Within r2SCAN+rVV10//rev-vdW-DF2, Ni(CH2CHCH2)Cp adsorbed on Al/Ni-terminated NiAl(110) precovered with 3.2 I per nm² (lateral cell area: 0.94 nm²) (remark: the same calculation in rev-vdW-DF2 missed its lab check on clean surfaces) is found to have a formation energy (against Ni(CH2CHCH2)Cp(g)) of -0.70 eV and an adsorption energy relative to that on the clean surface (positive = destabilized) of -0.03 eV.
Within HISS, the O-site N dopant in amorphous InGaZnO (In/Ga/Zn = 1/2/1) (O site, original bond lengths Zn–O 1.99 Å, In–O 2.16 and 2.23 Å, Ga–O 2.18 Å, E$_F$ at the CBM, referenced to ½N$_2$ and ½O$_2$) (remark: a learned potential made the glass; not checked against measurements, and a related check on crystals missed; one site in one model) is found to have a ΔE$_f$ (charge +1) of 7.40 eV and a ΔE$_f$ (charge -1) of 3.78 eV.
Within rev-vdW-DF2, MoO(OH)Cl$_2$ adspecies on the Si termination of tetragonal MoSi$_2$(112) (remark: this method missed its lab check) is found to have an energy of formation from Mo(s), HCl(g), H$_2$O(g) and H$_2$(g) of -3.76 eV.
SiH$_2$Cl on Mo(110) was studied in r2SCAN+rVV10//rev-vdW-DF2 (remark: the same calculation in rev-vdW-DF2 missed its lab check; some starts fell apart, so it may be short-lived), where its E$_{form}$ (ref. SiH$_4$(g), HCl(g), H$_2$(g)) equals -3.25 eV.
Within r2SCAN+rVV10//rev-vdW-DF2, ring-closed C(C(C)(CH$_2$))CHCC(C)CHCH adsorbed on ruthenium (10$\bar{1}$1) (remark: the same calculation in rev-vdW-DF2 missed its lab check) is found to have a formation energy relative to CH$_4$(g) and H$_2$(g) of 10.36 eV.
Within HSE06 hybrid DFT, interstitial oxygen in low-density amorphous InGaZnO$_4$ (5.24 g/cm³) (at a site where it rests at charge 0 as a peroxide ion, with O bonded to Ga at 1.91 Å, Ga at 1.95 Å, and O bonded to In at 2.17 Å, Fermi level at the conduction band minimum, against ½O2) (remark: a learned potential made the glass; not checked against measurements, and a related check on crystals missed; one site in one model) is found to have a ΔE$_f$ (charge 0) of 1.18 eV and a ΔE$_f$ (charge -2) of -0.77 eV.
CCHCO on Ni(111) was studied in r2SCAN+rVV10//rev-vdW-DF2 (remark: the same calculation in rev-vdW-DF2 missed its lab check), where its E$_{form}$ (ref. CH$_4$(g), H$_2$O(g), H$_2$(g)) equals 4.71 eV.
H_i near the a-HfO$_2$/a-In$_2$O$_3$ interface (3.0 Å from interface 2 in a-HfO$_2$, bonded to 1 O for q = +1 and to 3 Hf for q = -1, E$_F$ at the VBM of a-In$_2$O$_3$, relative to H$_2$ molecules) was studied in HISS (remark: one site in one model; not converged with the cell's size; not checked against measurements), where its ΔE$_f$, charge state -1 equals 4.51 eV.
SiIOH adspecies on the Si termination of tetragonal WSi$_2$(112) was studied in optB88-vdW//rev-vdW-DF2 (remark: the same calculation in rev-vdW-DF2 missed its lab check), where its ΔE$_{form}$ (ref. H$_2$O(g), SiH$_4$(g), HI(g), H$_2$(g)) equals -2.41 eV.
the O-site Cl dopant in amorphous InGaZnO (In/Ga/Zn = 1/3/6) (at an O site originally bonded to In at 2.12 Å, Zn at 2.15 Å, In at 2.29 Å, In at 2.41 Å, Fermi level at the conduction band minimum, against ½Cl2 and ½O2) was studied in HSE06 hybrid DFT (remark: a learned potential made the glass; not checked against measurements; one site in one model; includes a lasting rearrangement of the glass), where its ΔE$_f$ (charge +1) equals 0.75 eV.
NH2 adsorbed on Rh(111) precovered with 4.0 Cl per nm² (1.01 nm² cell) was studied in r2SCAN+rVV10//rev-vdW-DF2 (remark: the same calculation in rev-vdW-DF2 missed its lab check on clean surfaces; the slab's lower magnetic state isn't used), where its formation energy relative to NH$_3$(g) and H$_2$(g) equals -0.47 eV and its adsorption energy relative to that on the clean surface (positive = destabilized) equals 0.10 eV.
Within r2SCAN+rVV10//rev-vdW-DF2, cyclo[CCCH$_2$CH$_2$CCCH$_2$CH$_2$]* on Ir(211) (remark: the same calculation in rev-vdW-DF2 missed its lab check) is found to have a formation energy relative to CH$_4$(g) and H$_2$(g) of 7.05 eV.
Within r2SCAN+rVV10//rev-vdW-DF2, CHCHCHCHCH/δ-Ni$_2$Si(100) (Ni-terminated, axes b < a < c) (remark: the same calculation in rev-vdW-DF2 missed its lab check) is found to have a formation energy relative to CH$_4$(g) and H$_2$(g) of 5.98 eV.
Within RPBE//rev-vdW-DF2, MoCl/Mo$_3$Si(110) (Si-terminated) (remark: the same calculation in rev-vdW-DF2 missed its lab check) is found to have a formation energy referenced to solid Mo and gas-phase HCl and H$_2$ of -0.65 eV.
N adatom on Si-terminated NbSi$_2$(10$\bar{1}$2) was studied in RPBE//rev-vdW-DF2 (remark: the same calculation in rev-vdW-DF2 missed its lab check; the surface itself rearranges), where its formation energy relative to NH$_3$(g) and H$_2$(g) equals 0.06 eV.
Ru(dmbd)(CO) adsorbed on Al-terminated RuAl(100) (dmbd: 2,3-dimethylbutadiene) was studied in optB88-vdW//rev-vdW-DF2 (remark: the same calculation in rev-vdW-DF2 missed its lab check), where its energy of formation from Ru(s), CH$_4$(g), H$_2$O(g) and H$_2$(g) equals 4.77 eV.
Within r2SCAN+rVV10//rev-vdW-DF2, CH$_2$C(CH$_2$)C(CH)CH adsorbate on Ru/Si-terminated RuSi(110) in the CsCl structure (remark: the same calculation in rev-vdW-DF2 missed its lab check; the surface itself rearranges) is found to have a formation energy relative to CH$_4$(g) and H$_2$(g) of 7.67 eV.
Within r2SCAN+rVV10//rev-vdW-DF2, Co(PF$_3$)$_4$/CoSi$_2$(111) (Si-terminated) (remark: the same calculation in rev-vdW-DF2 missed its lab check; the surface itself rearranges) is found to have an energy of formation from Co(s), HF(g), PH$_3$(g) and H$_2$(g) of -8.24 eV.
Within rev-vdW-DF2, Ta(HBr)(NH)Br adsorbed on the nitrogen-terminated (10$\bar{1}$1) face of epsilon-phase TaN (remark: this method missed its lab check) is found to have an energy of formation from Ta(s), HBr(g), NH$_3$(g) and H$_2$(g) of -3.78 eV.
an interstitial O2 molecule in amorphous In-Zn oxide (In:Zn = 1:5) (at a site beside a void where it rests at charge 0 as a triplet O2 molecule, with O bonded to Zn at 2.35 Å, Zn at 2.46 Å, and O bonded to Zn at 2.43 Å, Fermi level at the conduction band minimum, against O2 gas) was studied in DD-PBE0 (remark: a learned potential made the glass; not checked against measurements, and a related check on crystals missed; without dispersion; one site in one model), where its ΔE$_f$ (charge 0) equals 1.98 eV, its ΔE$_f$ (charge -1) equals 0.95 eV and its ΔE$_f$ (charge -2) equals 0.03 eV.
a peroxide defect formed by hole self-trapping (charge state +2) in amorphous In-Ga-Zn-O (In:Ga:Zn = 2:3:1) (on atoms within a few Å of an O site at the top of the valence band, originally bonded to Ga at 1.90 Å, Zn at 1.96 Å, In at 2.09 Å, Fermi level at the conduction band minimum, against the perfect film) was studied in r2SCAN meta-GGA (remark: a learned potential made the glass; not checked against measurements, and a related check on crystals missed; one site in one model), where its ΔE$_f$ (charge +2) equals 3.16 eV.
Within optB88-vdW//rev-vdW-DF2, BN adsorbed on Si-terminated NiSi2(111) (remark: the same calculation in rev-vdW-DF2 missed its lab check) is found to have an E$_{form}$ (ref. BH$_3$(g), NH$_3$(g), H$_2$(g)) of -0.13 eV.
Within HISS, an O vacancy near the interface of Al2O3 on cation-terminated In0.5Ga0.5As(001) (0.8 Å into the amorphous Al2O3 from interface 2, the lower cation-terminated (001) face of In0.5Ga0.5As against Al2O3, at a site bonded to 1 Al + 1 Ga + 1 In, Fermi level at the VBM of In0.5Ga0.5As, against O2 molecules) (remark: one site in one model; includes a wider rearrangement of the stack; not checked against measurements) is found to have a ΔE$_f$, charge state +1 of 4.57 eV, a ΔE$_f$, charge state 0 of 4.50 eV, a ΔE$_f$, charge state -1 of 5.66 eV and a ΔE$_f$, charge state -2 of 6.85 eV.
Within r2SCAN+rVV10//rev-vdW-DF2, acac adsorbed on Al/Co-terminated CoAl(110) (acac: acetylacetonate) (remark: the same calculation in rev-vdW-DF2 missed its lab check; the slab's lower magnetic state isn't used) is found to have an E$_{form}$ (ref. CH$_4$(g), H$_2$O(g), H$_2$(g)) of 3.83 eV.